First-principles data

## Co (0001) [P6₃/mmc] grown on CaCN₂ (011̄2) [R3̄m]
r²SCAN+rVV10 results
remark: this method failed a lab check: work of separation
interfacial work of separation: 0.887 J/m2

## Ag (001) on TaN (101̄1) (ε-TaN type)
r²SCAN+rVV10 results
interfacial work of separation: 1.99 J/m2
work of adhesion (capped at twice the metal surface energy): 1.99 J/m2
contact angle: 57.3 °
film–substrate separation: 1.80 angstrom

## In₂O₃ (100) [Ia3̄] grown on Si₂CN₄ (100) [Aea2]
r²SCAN+rVV10 results
interfacial work of separation: 1.70 J/m2
d_min (film–substrate): 1.60 angstrom
interface dipole Δ: 0.247 eV

## ScAl₃ (110) [Pm3̄m] grown on Mo₃B₂ (100) [P4/mbm]
r²SCAN+rVV10 results
interfacial work of separation: 4.13 J/m2
d_min (film–substrate): 2.20 angstrom
contact potential difference: 0.240 eV

## ZrSi₂ (010) [Cmcm] grown on ZnGeAs₂ (100) [I4̄2d]
r²SCAN+rVV10 results
remark: this method failed a lab check: work of separation
interfacial work of separation: 2.15 J/m2

## SrSiO₃ (111̄) [C2/c] grown on Ba₂ZnSb₂ (010) [Ibam]
r²SCAN+rVV10 results
interfacial work of separation: 0.468 J/m2
d_min (film–substrate): 2.52 angstrom
interface dipole Δ: 0.152 eV

## ErSb (100) [Fm3̄m] grown on Sr₂Ge (001) [Pnma]
r²SCAN+rVV10 results
remark: this method failed a lab check: work of separation
interfacial work of separation: 0.859 J/m2

## Fddd TiSi2(111) on I4/mmm Y2BiO2(101), fit 3
r²SCAN+rVV10 results
interfacial work of separation: 1.23 J/m2
d_min (film–substrate): 1.71 angstrom
contact potential difference: 2.40 eV